Computed values

r²SCAN+rVV10 gives a surface Si atom (bonded to 3 Si, and to S of the adsorbate; 0.2 Å below the adsorbate-free surface's top heavy atom) beside reacted MeSH (split into CH3S (on Si) and H (on Si)) on bare Si(100), with buckled dimers (p(2×2)) (coverage 0.85 per nm²) (remark: other products may be lower) a shortest Si–Si bond length of 2.37 Å, a maximum Si–Si bond length of 2.40 Å and a Si–S(ads) bond length of 2.13 Å.